hydrogen-occupied oxygen vacancy (one H) in a-In-Ga-Zn-O, metal atomic ratio In:Ga:Zn = 1:4:1 (H attached to Ga at a distance of 1.60 Å, q = +1, no O closer to H than the one at 2.68 Å) was studied in DFT-r2SCAN (remark: a learned potential made the glass; this method's wavenumbers just missed their lab check), where its highest harmonic vibrational frequency of H equals 1701 cm^-1 and its Bader charge on H equals -0.45 e.

H_i defect in amorphous In-Ga-Zn oxide, cation ratio In:Ga:Zn = 1:2:1 (Zn–H–Ga bridge in charge state -1, Zn–H 1.55 Å, H–Ga 2.06 Å, min. H···O separation 2.43 Å) was studied in DFT-r2SCAN (remark: a learned potential made the glass; this method's wavenumbers just missed their lab check), where its highest harmonic vibrational frequency of H equals 1842 cm^-1 and its Bader charge on H equals -0.40 e.

H at an interstitial site in low-density amorphous InGaZnO4, ρ = 5.53 g cm⁻³ (Zn–H–In bridge in charge state -1, Zn–H 1.65 Å, H–In 1.85 Å, min. H···O separation 2.74 Å) was studied in DFT-r2SCAN (remark: a learned potential made the glass; this method's wavenumbers just missed their lab check), where its highest harmonic vibrational frequency of H equals 1721 cm^-1 and its Bader charge on H equals -0.43 e.

an O vacancy holding one H in amorphous Ga-Zn oxide (Ga:Zn = 1:2) (defect charge -1, H lying 2.54 Å from the closest O and bound to Zn at 1.65 and 1.66 Å and to Ga at 2.18 Å) was studied in DFT-r2SCAN (remark: a learned potential made the glass; this method's wavenumbers just missed their lab check), where its highest harmonic vibrational frequency of H equals 1506 cm^-1 and its Bader charge on H equals -0.47 e.

Within DFT-r2SCAN, H_i defect in amorphous In-Ga-Zn oxide, cation ratio In:Ga:Zn = 2:1:2 (defect charge -1, H bridging two Ga at 1.74 and 1.76 Å, H to nearest O 2.35 Å) (remark: a learned potential made the glass; this method's wavenumbers just missed their lab check) is found to have a highest harmonic vibrational frequency of H of 1433 cm^-1 and a Bader charge on H of -0.48 e.

Within DFT-r2SCAN, an O vacancy holding one H in amorphous In-Ga-Zn oxide (In:Ga:Zn = 4:1:1) (charge -1, with H bonded to In at 2.01 Å, In at 2.02 Å, In at 2.41 Å, and 2.80 Å from the nearest O) (remark: a learned potential made the glass; this method's wavenumbers just missed their lab check) is found to have a highest harmonic vibrational frequency of H of 1204 cm^-1 and a Bader charge on H of -0.51 e.

H interstitial in an amorphous In-Ga mixed oxide (In:Ga = 1:2 by moles of metal) (In–H–Ga bridge in charge state -1, In–H 1.81 Å, H–Ga 1.90 Å, min. H···O separation 2.46 Å) was studied in DFT-r2SCAN (remark: a learned potential made the glass; this method's wavenumbers just missed their lab check), where its highest harmonic vibrational frequency of H equals 1580 cm^-1 and its Bader charge on H equals -0.48 e.

interstitial H in amorphous In-Zn oxide (In:Zn = 1:2) (charge -1, with H bonded to Zn at 1.61 Å, Zn at 1.79 Å, and 2.53 Å from the nearest O) was studied in DFT-r2SCAN (remark: a learned potential made the glass; this method's wavenumbers just missed their lab check), where its highest harmonic vibrational frequency of H equals 1689 cm^-1 and its Bader charge on H equals -0.45 e.

Within DFT-r2SCAN, H_i defect in amorphous In-Ga-Zn oxide, cation ratio In:Ga:Zn = 1:3:2 (Ga–H–Zn bridge in charge state -1, Ga–H 1.59 Å, H–Zn 1.76 Å, min. H···O separation 2.58 Å) (remark: a learned potential made the glass; this method's wavenumbers just missed their lab check) is found to have a highest harmonic vibrational frequency of H of 1784 cm^-1 and a Bader charge on H of -0.41 e.

Within DFT-r2SCAN, hydrogen-occupied oxygen vacancy (one H) in a-In-Ga-Zn-O, metal atomic ratio In:Ga:Zn = 4:2:3 (defect charge -1, H bridging two Zn at 1.64 and 1.89 Å, H to nearest O 2.58 Å) (remark: a learned potential made the glass; this method's wavenumbers just missed their lab check) is found to have a highest harmonic vibrational frequency of H of 1470 cm^-1 and a Bader charge on H of -0.48 e.

Within DFT-r2SCAN, interstitial H in amorphous In-Ga-Zn oxide (In:Ga:Zn = 2:1:3) (charge -1, with H bonded to Zn at 1.74 Å, In at 1.82 Å, and 2.49 Å from the nearest O) (remark: a learned potential made the glass; this method's wavenumbers just missed their lab check) is found to have a highest harmonic vibrational frequency of H of 1707 cm^-1 and a Bader charge on H of -0.44 e.

Within DFT-r2SCAN, hydrogen-occupied oxygen vacancy (one H) in a-In-Ga-Zn-O, metal atomic ratio In:Ga:Zn = 2:1:1 (In–H–Zn bridge in charge state -1, In–H 1.78 Å, H–Zn 1.88 Å, min. H···O separation 2.52 Å) (remark: a learned potential made the glass; this method's wavenumbers just missed their lab check) is found to have a highest harmonic vibrational frequency of H of 1551 cm^-1 and a Bader charge on H of -0.43 e.

Within DFT-r2SCAN, an O vacancy holding one H in amorphous In-Zn oxide (In:Zn = 2:1) (charge -1, with H bonded to In at 1.74 Å, In at 2.30 Å, and 2.74 Å from the nearest O) (remark: a learned potential made the glass; this method's wavenumbers just missed their lab check) is found to have a highest harmonic vibrational frequency of H of 1687 cm^-1 and a Bader charge on H of -0.38 e.

H interstitial in an amorphous In-Zn mixed oxide (In:Zn = 1:1 by moles of metal) (H attached to In at a distance of 1.80 Å, q = -1, no O closer to H than the one at 2.74 Å) was studied in DFT-r2SCAN (remark: a learned potential made the glass; this method's wavenumbers just missed their lab check), where its highest harmonic vibrational frequency of H equals 1476 cm^-1 and its Bader charge on H equals -0.42 e.

H_i defect in amorphous In-Ga-Zn oxide, cation ratio In:Ga:Zn = 5:1:6 (Zn–H–In bridge in charge state -1, Zn–H 1.66 Å, H–In 2.03 Å, min. H···O separation 2.59 Å) was studied in DFT-r2SCAN (remark: a learned potential made the glass; this method's wavenumbers just missed their lab check), where its highest harmonic vibrational frequency of H equals 1539 cm^-1 and its Bader charge on H equals -0.48 e.

H interstitial in an amorphous In-Zn mixed oxide (In:Zn = 5:1 by moles of metal) (net charge -1, H bridging three In atoms at 1.83, 2.27 and 2.40 Å, minimum H–O separation 2.70 Å) was studied in DFT-r2SCAN (remark: a learned potential made the glass; this method's wavenumbers just missed their lab check), where its highest harmonic vibrational frequency of H equals 1420 cm^-1 and its Bader charge on H equals -0.45 e.

Within DFT-r2SCAN, an O vacancy holding one H in amorphous In-Zn oxide (In:Zn = 1:3) (Zn–H–In bridge in charge state +1, Zn–H 1.74 Å, H–In 1.86 Å, min. H···O separation 2.63 Å) (remark: a learned potential made the glass; this method's wavenumbers just missed their lab check) is found to have a highest harmonic vibrational frequency of H of 1522 cm^-1 and a Bader charge on H of -0.44 e.

substitutional hydrogen on an oxygen site (H_O) in amorphous Ga2O3 (H attached to Ga at a distance of 1.54 Å, q = +1, no O closer to H than the one at 2.46 Å) was studied in DFT-r2SCAN (remark: a learned potential made the glass; this method's wavenumbers just missed their lab check), where its highest harmonic vibrational frequency of H equals 2011 cm^-1 and its Bader charge on H equals -0.38 e.

Within DFT-r2SCAN, an O vacancy holding one H in amorphous In-Ga oxide (In:Ga = 1:1) (charge +1, with H bonded to Ga at 1.66 Å, In at 2.28 Å, and 2.55 Å from the nearest O) (remark: a learned potential made the glass; this method's wavenumbers just missed their lab check) is found to have a highest harmonic vibrational frequency of H of 1446 cm^-1 and a Bader charge on H of -0.47 e.

interstitial H in amorphous Ga-Zn oxide (Ga:Zn = 1:1) (charge -1, with H bonded to Zn at 1.59 Å, and 2.61 Å from the nearest O) was studied in DFT-r2SCAN (remark: a learned potential made the glass; this method's wavenumbers just missed their lab check), where its highest harmonic vibrational frequency of H equals 1654 cm^-1 and its Bader charge on H equals -0.43 e.

an O vacancy holding one H in amorphous In-Ga-Zn oxide (In:Ga:Zn = 2:3:1) (charge +1, with H bonded to Ga at 1.61 Å, Ga at 1.87 Å, and 2.37 Å from the nearest O) was studied in DFT-r2SCAN (remark: a learned potential made the glass; this method's wavenumbers just missed their lab check), where its highest harmonic vibrational frequency of H equals 1780 cm^-1 and its Bader charge on H equals -0.47 e.

Within DFT-r2SCAN, H_i defect in amorphous In-Ga-Zn oxide, cation ratio In:Ga:Zn = 3:2:1 (Ga–H–In bridge in charge state -1, Ga–H 1.59 Å, H–In 2.27 Å, min. H···O separation 2.34 Å) (remark: a learned potential made the glass; this method's wavenumbers just missed their lab check) is found to have a highest harmonic vibrational frequency of H of 1802 cm^-1 and a Bader charge on H of -0.45 e.

H_i defect in amorphous In-Ga-Zn oxide, cation ratio In:Ga:Zn = 1:1:2 (Zn–H–In bridge in charge state -1, Zn–H 1.73 Å, H–In 1.97 Å, min. H···O separation 2.64 Å) was studied in DFT-r2SCAN (remark: a learned potential made the glass; this method's wavenumbers just missed their lab check), where its highest harmonic vibrational frequency of H equals 1367 cm^-1 and its Bader charge on H equals -0.46 e.

hydrogen-occupied oxygen vacancy (one H) in a-In-Ga-Zn-O, metal atomic ratio In:Ga:Zn = 5:1:3 (Ga–H–Zn bridge in charge state +1, Ga–H 1.65 Å, H–Zn 1.74 Å, min. H···O separation 2.56 Å) was studied in DFT-r2SCAN (remark: a learned potential made the glass; this method's wavenumbers just missed their lab check), where its highest harmonic vibrational frequency of H equals 1719 cm^-1 and its Bader charge on H equals -0.48 e.

H interstitial in an amorphous In-Zn mixed oxide (In:Zn = 1:5 by moles of metal) (Zn–H–In bridge in charge state -1, Zn–H 1.62 Å, H–In 2.07 Å, min. H···O separation 2.56 Å) was studied in DFT-r2SCAN (remark: a learned potential made the glass; this method's wavenumbers just missed their lab check), where its highest harmonic vibrational frequency of H equals 1502 cm^-1 and its Bader charge on H equals -0.42 e.

hydrogen-occupied oxygen vacancy (one H) in a-In-Ga-Zn-O, metal atomic ratio In:Ga:Zn = 1:1:4 (net charge +1, H bridging three Zn atoms at 1.76, 1.83 and 1.93 Å, minimum H–O separation 2.64 Å) was studied in DFT-r2SCAN (remark: a learned potential made the glass; this method's wavenumbers just missed their lab check), where its highest harmonic vibrational frequency of H equals 1320 cm^-1 and its Bader charge on H equals -0.48 e.

Within DFT-r2SCAN, H_i defect in amorphous In-Ga-Zn oxide, cation ratio In:Ga:Zn = 10:1:1 (defect charge -1, H bridging two In at 1.84 and 2.12 Å, H to nearest O 2.61 Å) (remark: a learned potential made the glass; this method's wavenumbers just missed their lab check) is found to have a highest harmonic vibrational frequency of H of 1430 cm^-1 and a Bader charge on H of -0.47 e.

Within DFT-r2SCAN, an O vacancy holding one H in amorphous Ga-Zn oxide (Ga:Zn = 2:1) (defect charge +1, H bridging two Ga at 1.64 and 1.87 Å, H to nearest O 2.50 Å) (remark: a learned potential made the glass; this method's wavenumbers just missed their lab check) is found to have a highest harmonic vibrational frequency of H of 1659 cm^-1 and a Bader charge on H of -0.47 e.

Within DFT-r2SCAN, an O vacancy holding one H in amorphous In-Ga oxide (In:Ga = 1:5) (H attached to Ga at a distance of 1.52 Å, q = -1, no O closer to H than the one at 2.63 Å) (remark: a learned potential made the glass; this method's wavenumbers just missed their lab check) is found to have a highest harmonic vibrational frequency of H of 2092 cm^-1 and a Bader charge on H of -0.37 e.